{"formula": "SiO2", "sg": "P6322, #182", "case": "Cr substituting for Si, 1 out of 12", "xc": "r2SCAN+rVV10", "net spin moment of the cell [μB]": 2, "largest spin moment on one atom [μB]": 1.588}